Simulation summary

Task: estimate the transition-state theory on rev-vdW-DF2//r²SCAN+rVV10 (no better than guessing on published processes) result for the initial uptake of bis(cyclopentadienyl)dihydridomolybdenum after the inhibitor acetic acid (100 Pa; a layer with a one-molecule gap in each cell wherever it stays) on bare TiN(100) versus amorphous Al$_2$O$_3$ with 7.2 OH per nm² (p$_{precursor}$ = 10 Pa) (remark: this method missed its lab check on sticking probabilities; first steps on ideal surfaces, not a film's selectivity; one patch of a glass that a learned potential made; the limits are for a further step that takes 1 s or no time; the slab has a lower form; this approach missed its lab check on selectivity; uptake on Al2O3 is rough; uptake on TiN(100) is rough).
Answer: lower limit of log10 of the uptake rate on TiN(100) over that on Al$_2$O$_3$ at 150 °C -15.2, lower limit of log10 of the uptake rate on TiN(100) over that on Al$_2$O$_3$ at 250 °C -14.7, lower limit of log10 of the uptake rate on TiN(100) over that on Al$_2$O$_3$ at 350 °C -14.5, upper limit of the common logarithm of the ratio of the uptake rate on the (100) surface of TiN to that on Al$_2$O$_3$ at 150 °C -3.6, upper limit of the common logarithm of the ratio of the uptake rate on the (100) surface of TiN to that on Al$_2$O$_3$ at 250 °C -0.4 and upper limit of the common logarithm of the ratio of the uptake rate on the (100) surface of TiN to that on Al$_2$O$_3$ at 350 °C 1.8